La4Se7S (space group P1, no. 1), electrons in the conduction band; r2SCAN with spin–orbit coupling (remark: The undoped crystal's own electrons and holes change the coefficient by 10 μV/K or more up to 10¹⁹ per cm³ at 600 K and up to 10¹⁹ at 900 K, and the second set's often at heavier doping and lower temperature too. Those values, of which some even have their sign reversed, hang on the gap, and on giving electrons and holes the same relaxation time. r2SCAN usually makes a gap too narrow); S (900 K, doping 1e+18 cm⁻³) 144 uV/K; S (900 K, doping 1e+19 cm⁻³) -9 uV/K; S (900 K, doping 1e+20 cm⁻³) -144 uV/K
MgCdTeSe (space group R3m), electrons; HSE06 with spin–orbit coupling; S (900 K, doping 1e+18 cm⁻³) -410 uV/K; S (900 K, doping 1e+19 cm⁻³) -220 uV/K; S (900 K, doping 1e+20 cm⁻³) -80 uV/K
AlGaBaSe4 (space group P4/nbm, no. 125), electrons in the conduction band; HSE06 with spin–orbit coupling; S (900 K, doping 1e+18 cm⁻³) -505 uV/K; S (900 K, doping 1e+19 cm⁻³) -310 uV/K; S (900 K, doping 1e+20 cm⁻³) -143 uV/K
BiLuO3 (space group R3c, no. 161), electrons in the conduction band; HSE06 with spin–orbit coupling; S (900 K, doping 1e+18 cm⁻³) -703 uV/K; S (900 K, doping 1e+19 cm⁻³) -504 uV/K; S (900 K, doping 1e+20 cm⁻³) -309 uV/K; S (900 K, doping 1e+21 cm⁻³) -129 uV/K